Computed values

SCAN+rVV10 gives ordered Rb0.5K0.5ZnP(11-20) [P-3m1, no. 164] (thickness t = 10.1 Å) an E_vac − E_VBM of 3.9 eV.

AM05 predicts that the neutral Ir vacancy (V_Ir) in MgFeIr2 [P4/mmm, no. 123] (simulation box of 32 atoms) has a near-Fermi-level density of states (DOS, window half-width ≈ 0.4 eV) of 0.892 states/eV per atom, a total spin moment per cell of 0.001 μB and a highest spin magnetic moment among all atomic sites of 2.228 μB.

DFT (r2SCAN) gives CaBi2F8 [I4/mmm, no. 139] (remark: doubtful) a hole eff. mass (directional harmonic avg.) of 3.782 m_0.

r2SCAN0 gives Ge incorporated on the Sn sublattice (Ge_Sn) in SrSnTeO6 [P312, no. 149] (1-in-6 replacement) a theoretical widest gap in the density of states around EF of 6.073 eV and a theoretical energy gap between occupied and unoccupied states of 6.073 eV.

rVV10 gives Ga incorporated on the Sn sublattice (Ga_Sn) in PbSnS2 [R3m, no. 160] (1-in-7 replacement) an energy of substitution of 0.6 eV.

HSE06+D3(BJ) gives a two-dimensional (2D) nanosheet of TaSnSe4 [C2/m, no. 12] (1 layer thick) a theoretical bandgap energy of 0.0 eV.

hybrid DFT (HSE06) gives W2MoCo3 [Pmm2, no. 25] a theoretical bandgap energy of 0.0 eV.

DFT (r2SCAN) predicts that the neutral O vacancy (V_O) (5-fold site) in Ba2CuWO6 [I4/mmm, no. 139] (simulation box of 30 atoms) has a total spin moment per cell of 1 μB and a highest spin magnetic moment among all atomic sites of 0.402 μB.

DFT (PBEsol) gives Ni9Ag2AuC3 [P-3m1, no. 164] an atomic volume of 11 A^3/atom.

hybrid DFT (HSE06) gives V2Pt(001) [Fmmm, no. 69] (thickness t = 5.9 Å) (remark: doubtful: it includes the strain energy of another functional's geometry) a specific surface energy of 3.5 J m-2.

hybrid DFT (HSE06) predicts that the (11-20) surface of VNiGa [P-6m2] (8.1 Å film) has a near-Fermi-level density of states (DOS, window half-width ≈ 0.2 eV) of 0.696 states/eV per atom.

rVV10 predicts that Nb2CSe2 [R-3m] has a minimum optical phonon frequency ω_min at the Γ point (imaginary modes negative) of 102.8 1/cm.

HSE03 predicts that Lu2TiO5(001) [Cmcm, no. 63] (thickness t = 10.3 Å) has a theoretical lowest direct bandgap of 4.300 eV.

hybrid DFT (HSE06) predicts that ordered Mg0.4Cd0.6S0.2Te0.8 [Cm, no. 8] has a theoretical bandgap energy of 2.0 eV.

DFT (r2SCAN) predicts that Sn incorporated on the Al sublattice (Sn_Al) in Co4PtNiAl2 [C2/m, no. 12] (1-in-8 replacement) has a near-Fermi-level density of states (DOS, window half-width ≈ 0.4 eV) of 0.776 states/eV per atom, a spin polarization near the Fermi level of -58.35 %, a total spin moment per cell of 26.55 μB and a highest spin magnetic moment among all atomic sites of 1.705 μB.

PET-OMAD-S (machine-learned potential) predicts that MgHf4In5 [P4/mmm, no. 123] has a minimum optical phonon frequency ω_min at the Γ point (imaginary modes negative) of 25.33 1/cm.